First-principles data

Crystal; Space group; System; Theory; Remark; Result; expt.
gamma-MnS; P6₃mc, hexagonal; at a pressure of 4.5 GPa; HSE12s; not the ground state; maximum local spin moment 4.541 μB; MnS (wurtzite, P63mc) at ambient pressure: ordered moment 5 μB (for Mn)
Co₂Pt; C2/m, monoclinic; parallel spin alignment; r²SCAN+SOC; -; "maximum local spin moment 1.947 μB; largest orbital moment magnitude on any atom 0.064 μB"; -
Hf₃NbCu₄; P4/mmm, tetragonal; -; WC; doubtful; maximum local spin moment 0.154 μB; -
BaSr₂FeO₅; Immm, orthorhombic; ↑↓↑↓ spin stacking of (110) planes; SCAN+rVV10; -; maximum local spin moment 3.307 μB; -